## clean tungsten (110) surface, reaction Hf(NMe2)4 → Hf(NMe2)3* + NMe2* (Hf(NMe2)4 = tetrakis(dimethylamido)hafnium) at a full inhibitor layer of benzoic acid (bound by PhCOOH → C7H5O2* + ½ H2; 2.0 per nm²), 1.48 nm² supercell
rev-vdW-DF2//r2SCAN+rVV10 results
remark: not checked against measurements; the inhibitors move aside, over an unknown barrier
saddle-point energy relative to the isolated reactants: 1.58 eV
activation barrier relative to the adsorbed state: 2.34 eV
ΔETS, inhibited minus uninhibited surface, each at its best site: 4.58 eV
reaction energy from the separated reactants to the adsorbed products: -0.23 eV

## amorphous SiO2 film surface with an areal OH density of 4.1/nm², reaction C6H6O3P* + H* → C6H6 + HO3P* at a full inhibitor layer of phenylphosphonic acid (bound by PhPO3H2 + OH* → PC6H6O3* + H2O; 3.4 per nm²), 1.45 nm² supercell
transition-state theory on r2SCAN+rVV10 results
remark: this method missed its lab check on layers' densities and losses; one patch of a glass that a learned potential made; other bonds change too; the slab has a lower form; with estimated vibrations
forward Arrhenius parameter lg(A/s⁻¹) at 250 °C: 12.8
log10 of the first-order rate constant of the forward reaction in s⁻¹ at 250 °C: -17.9

## bare TiN(100), reaction EtI → C2H4I* + H* (by C-H scission, with the H going to the surface's N; EtI = iodoethane), 1.16 nm² cell
r2SCAN+rVV10 results
remark: not checked against measurements
reaction energy from the separated reactants to the adsorbed products: 0.12 eV

## bare Ru(0001), reaction [C8H17S]* + Ru(EtCp)2 → EtCp* + [C8H17S]Ru(EtCp) (Ru(EtCp)2 = bis(ethylcyclopentadienyl)ruthenium) at a full inhibitor layer of 1-octanethiol (bound by OctSH → C8H17S* + ½ H2; 5.7 per nm²), less one molecule per cell,, 1.57 nm² cell, gas at 10 Pa
transition-state theory on rev-vdW-DF2//r2SCAN+rVV10 results
remark: not checked against measurements; a higher saddle may lie on the way; an inhibitor lifts off the surface, over an unknown barrier; from a constrained structure, not a true saddle; includes a rearrangement of the surface; the reference layer relaxed to a lower form; the top may be a constrained point on the way into the layer; with estimated vibrations
log10 of the net turnover frequency in s⁻¹ at 150 °C, neglecting competing reactions: -34.0
log10 of the net turnover frequency in s⁻¹ at 250 °C, neglecting competing reactions: -27.8
log10 of the net turnover frequency in s⁻¹ at 350 °C, neglecting competing reactions: -23.6

## NH2/H-terminated Si(100)-(2×1) (one of each per dimer, all NH2 on the same side of the dimer row), tricarbonyl(2,3-dimethylbutadiene)ruthenium adsorbed, 1.18 nm² supercell
HSE06-D3(BJ)//r2SCAN+rVV10 results
remark: not checked against measurements
energy of molecular adsorption, with negative values meaning bound: -0.68 eV

## β-Si3N4(0001) with 6.0 OH and 6.0 NH per nm², carrying the product of O-H* + Ru(cymene)(chd) → O-Ru(cymene)(chd·H)*, reaction Ru(cymene)(chd·H)* + H2 → RuH(cymene)(chd·H)* + H* (with that H on an atom that held the fragment), 1.50 nm² supercell, gas pressure 10 Pa
transition-state theory on optB88-vdW//r2SCAN+rVV10 results
remark: not checked against measurements; a lower path may exist; the slab has a lower form; with estimated vibrations
decadic logarithm of the rate coefficient in s⁻¹ for reaction out of the adsorbed state at 250 °C: 2.4

## clean molybdenum (110) surface, Mo(CO)6 adsorbed on a full inhibitor layer of butyltrihydroxysilane (bound by Si(nBu)(OH)3 → SiC4H11O3* + ½ H2; 5.2 per nm²), 1.54 nm² supercell
rev-vdW-DF2//r2SCAN+rVV10 results
remark: not checked against measurements; the reference layer relaxed to a lower form
energy of molecular adsorption, with negative values meaning bound: -0.33 eV

## amorphous HfO2 film surface with an areal OH density of 6.7/nm², reaction [C7H5O2]* + Hf(NMe2)4 → NMe2* + [C7H5O2]Hf(NMe2)3* (Hf(NMe2)4 = tetrakis(dimethylamido)hafnium) at a full inhibitor layer of benzoic acid (bound by PhCOOH + OH* → C7H5O2* + H2O; 5.0 per nm²), less one molecule per cell,, 1.19 nm² supercell, gas pressure 10 Pa
transition-state theory on r2SCAN+rVV10 results
remark: not checked against measurements; from a constrained structure, not a true saddle; one patch of a glass that a learned potential made; the final products' energy is unknown; with estimated vibrations
log10 of the net turnover frequency in s⁻¹ at 150 °C, neglecting competing reactions: -43.2
log10 of the net turnover frequency in s⁻¹ at 250 °C, neglecting competing reactions: -36.4
log10 of the net turnover frequency in s⁻¹ at 350 °C, neglecting competing reactions: -31.8

## clean copper (111) surface, reaction [C4H9S]* + AlH3(NMe3) → H* + [C4H9S]AlH2(NMe3) (AlH3(NMe3) = trihydrido(trimethylamine)aluminium) at a full inhibitor layer of butanethiol (bound by BuSH → C4H9S* + ½ H2; 6.1 per nm²), less one molecule per cell,, 1.48 nm² supercell, gas pressure 10 Pa
transition-state theory on rev-vdW-DF2//r2SCAN+rVV10 results
remark: not checked against measurements; with estimated vibrations
Arrhenius desorption energy E_des of the gaseous product, T = 250 °C: 1.27 eV
log10 of the rate coefficient for desorption of the gaseous product in s⁻¹ at 250 °C: 6.9

## ZnO(0001) (wurtzite, hydroxylated, bridging OH 5.6/nm²), reaction [C6H6N]* + MoO2Cl2 → Cl* + [C6H6N]MoO2Cl at a full inhibitor layer of aniline (bound by aniline + OH* → C6H6N* + H2O; 4.9 per nm²), less one molecule per cell,, 1.44 nm² supercell, gas pressure 10 Pa
transition-state theory on HSE06-D3(BJ)//r2SCAN+rVV10 results
remark: not checked against measurements; an unconfirmed saddle; the polar slab has an unscreened field; with estimated vibrations
activation energy for reaction out of the adsorbed state from the Arrhenius equation at 400 °C: 0.13 eV
decadic logarithm of the rate coefficient in s⁻¹ for reaction out of the adsorbed state at 400 °C: 12.3
common logarithm of the rate coefficient for the reverse process (per second) at 400 °C: 12.4
log10 of the reactive sticking probability at 400 °C: -0.9

## amorphous Al2O3 film surface with an areal OH density of 7.2/nm², reaction O-H* + GaCl3 → O-GaCl2* + HCl at a full inhibitor layer of aniline (bound by aniline + OH* → C6H6N* + H2O; 4.5 per nm²), 1.11 nm² supercell, gas pressure 10 Pa
transition-state theory on r2SCAN+rVV10 results
remark: not checked against measurements; from a constrained structure, not a true saddle; one patch of a glass that a learned potential made; the slab has a lower form; the top may be a constrained point on the way into the layer; with estimated vibrations
log10 of the net turnover frequency in s⁻¹ at 150 °C, neglecting competing reactions: -13.8
log10 of the net turnover frequency in s⁻¹ at 250 °C, neglecting competing reactions: -11.6
log10 of the net turnover frequency in s⁻¹ at 350 °C, neglecting competing reactions: -10.1

## amorphous MoO3, OH coverage 4.1 nm⁻² (native MoOx model), MoO2Cl2 adsorbed on a full inhibitor layer of acetic acid (bound by AcOH + OH* → C2H3O2* + H2O; 4.1 per nm²), 1.46 nm² supercell, gas pressure 10 Pa
transition-state theory on rev-vdW-DF2//r2SCAN+rVV10 results
remark: not checked against measurements; a structure isn't fully relaxed; one patch of a glass that a learned potential made; the reference layer relaxed to a lower form; with estimated vibrations
log10(θ) at adsorption-desorption equilibrium for the intact molecule, 400 °C, reactions ignored: -9.7

## amorphous InGaZnO4 film surface with an areal OH density of 6.9/nm², reaction O-H* + Hf(MeCp)2Me(OMe) → O-Hf(MeCp)2Me* + MeOH (Hf(MeCp)2Me(OMe) = methoxo(methyl)bis(methylcyclopentadienyl)hafnium), 1.16 nm² supercell, gas pressure 10 Pa
transition-state theory on ωB97M-V//r2SCAN+rVV10 results
remark: r2SCAN+rVV10 missed its lab check on sticking probabilities; one patch of a glass that a learned potential made; the slab has a lower form; with estimated vibrations
activation energy for reaction out of the adsorbed state from the Arrhenius equation at 250 °C: 0.52 eV
decadic logarithm of the rate coefficient in s⁻¹ for reaction out of the adsorbed state at 250 °C: 8.7
common logarithm of the rate coefficient for the reverse process (per second) at 250 °C: 4.0
log10 of the reactive sticking probability at 250 °C: 0.0

## amorphous RuO2 film on Ru(0001) bearing 3.8 OH/nm² (model of the native oxide on Ru), reaction Ru(EtCp)2 → C14H17Ru* + H* (by C-H scission, and then H2O leaves to the gas; Ru(EtCp)2 = bis(ethylcyclopentadienyl)ruthenium) at a full inhibitor layer of pyridine (bound by pyridine → pyridine*; 1.9 per nm²), less one molecule per cell,, 1.57 nm² supercell, gas pressure 10 Pa
transition-state theory on r2SCAN+rVV10 results
remark: not checked against measurements; a higher saddle may lie on the way; an unconfirmed saddle; one patch of a glass that a learned potential made; with estimated vibrations
log10 of the net turnover frequency in s⁻¹ at 150 °C, neglecting competing reactions: -4.4
log10 of the net turnover frequency in s⁻¹ at 250 °C, neglecting competing reactions: -2.5
log10 of the net turnover frequency in s⁻¹ at 350 °C, neglecting competing reactions: -2.3

## bare Ir(111), reaction HfCl4 → HfCl3* + Cl* at a full inhibitor layer of (dimethylamino)trimethylsilane (bound by SiMe3(NMe2) → SiC5H14N* + ½ H2; 1.9 per nm²), less one molecule per cell,, 1.59 nm² cell
optB88-vdW//r2SCAN+rVV10 results
remark: not checked against measurements
saddle-point energy relative to the isolated reactants: -1.85 eV
activation barrier relative to the adsorbed state: 0.35 eV
ΔETS, inhibited minus uninhibited surface, each at its best site: -0.56 eV
reaction energy from the separated reactants to the adsorbed products: -1.95 eV

## wurtzite-type CoO(0001) surface with a bridging OH coverage of 5.7 nm⁻² (model of the native oxide of Co), tricarbonyl(trimethylenemethane)ruthenium adsorbed on a full inhibitor layer of 3-hexyne (bound by hexyne + H* → C6H11*; 2.8 per nm²), less one molecule per cell,, 1.40 nm² supercell, gas pressure 10 Pa
transition-state theory on HSE06-D3(BJ)//r2SCAN+rVV10 results
remark: not checked against measurements; with estimated vibrations
log10(θ) at adsorption-desorption equilibrium for the intact molecule, 250 °C, reactions ignored: -8.0

## hydroxylated rutile-type SnO2(110) with 4.7 μ1-OH and 4.7 μ2-OH per nm², reaction O-[C3H9Si]* + Ru(EtCp)2 → O-Ru(EtCp)* + [C3H9Si]EtCp (Ru(EtCp)2 = bis(ethylcyclopentadienyl)ruthenium) at a full inhibitor layer of (dimethylamino)trimethylsilane (bound by SiMe3(NMe2) + H* → SiC3H9* + C2H7N; 2.3 per nm²), less one molecule per cell,, 1.29 nm² supercell
optB88-vdW//r2SCAN+rVV10 results
remark: not checked against measurements; a higher saddle may lie on the way; from a constrained structure, not a true saddle; may be too low, as electrons probably enter the slab's coarsely sampled conduction band; sensitive to the slab's thickness; the true top may be higher
saddle-point energy relative to the isolated reactants: 2.45 eV

## Si0.5Ge0.5(100)-(2×1), with one Cl on each dimer atom, reaction Cl* + SiH3Cl → H* + SiH2Cl2, 1.22 nm² cell
ωB97M-V//r2SCAN+rVV10 results
remark: not checked against measurements; one random arrangement of the alloy
reaction energy from the separated reactants to the adsorbed products: -0.29 eV
ΔE, separated reactants → separated products: -0.11 eV
energy cost of desorbing the volatile by-product: 0.18 eV

## amorphous Ta2O5 film surface with an areal OH density of 4.7/nm², reaction Ru(cymene)(chd) → Ru(cymene)* + chd (Ru(cymene)(chd) = (1,3-cyclohexadiene)(p-cymene)ruthenium), 1.27 nm² supercell
rev-vdW-DF2//r2SCAN+rVV10 results
remark: r2SCAN+rVV10 missed its lab check on barriers; a lower path may exist; one patch of a glass that a learned potential made; the slab has a lower form
activation barrier relative to the adsorbed state: 2.39 eV
saddle-point energy relative to the isolated reactants: 1.19 eV

## clean cobalt (0001) surface, reaction HfCl4 → HfCl3* + Cl* at a full inhibitor layer of butylphosphonic acid (bound by BuPO3H2 → PC4H10O3* + ½ H2; 5.4 per nm²), less one molecule per cell,, 1.47 nm² supercell, gas pressure 10 Pa
transition-state theory on optB88-vdW//r2SCAN+rVV10 results
remark: not checked against measurements; from a constrained structure, not a true saddle; the inhibitors move aside, over an unknown barrier; the product can fall back, so it assumes a further step that takes 1 s; the top may be a constrained point on the way into the layer; with estimated vibrations
log10 of the net turnover frequency in s⁻¹ at 150 °C, neglecting competing reactions: -5.7
log10 of the net turnover frequency in s⁻¹ at 250 °C, neglecting competing reactions: -7.1
log10 of the net turnover frequency in s⁻¹ at 350 °C, neglecting competing reactions: -7.9

## hydroxylated monoclinic ZrO2(-111), with 4.5 bridging OH per nm², carrying the product of O-H* + Ru(dmpd)2 → O-Ru(dmpd)* + Hdmpd, H2 adsorbed, 1.33 nm² supercell
HSE06-D3(BJ)//r2SCAN+rVV10 results
remark: not checked against measurements; includes a rearrangement of the surface; the precursor's own reaction is doubtful
energy of molecular adsorption, with negative values meaning bound: -0.53 eV

## bare Pt(111), reaction HfCl4 → HfCl3* + Cl* at a full inhibitor layer of butylphosphonic acid (bound by BuPO3H2 → PC4H10O3* + ½ H2; 4.8 per nm²), less one molecule per cell,, 1.67 nm² cell
r2SCAN+rVV10 results
remark: an unconfirmed saddle; the reference layer relaxed to a lower form
reacting Hf-Cl distance at the transition state: 3.48 Å
reacting Cl-Pt distance at the transition state: 3.82 Å

## clean c-TaN(100), distorted, reaction MoO2Cl2 → MoO2Cl* + Cl* at a full inhibitor layer of aniline (bound by aniline → C6H6N* + ½ H2; 3.9 per nm²), 1.54 nm² supercell, gas pressure 10 Pa
transition-state theory on optB88-vdW//r2SCAN+rVV10 results
remark: not checked against measurements; a surface atom is drawn up, over an unknown barrier; from a constrained structure, not a true saddle; its electronic state is in doubt; the adsorbed precursor is ionized, so this holds only at about one per cell; the ideal slab's distortion is peculiar to this cell; the product can fall back, so it assumes a further step that takes 1 s; the top may be a constrained point on the way into the layer; with estimated vibrations
log10 of the net turnover frequency in s⁻¹ at 250 °C, neglecting competing reactions: -5.5
log10 of the net turnover frequency in s⁻¹ at 400 °C, neglecting competing reactions: -7.4
log10 of the net turnover frequency in s⁻¹ at 550 °C, neglecting competing reactions: -8.8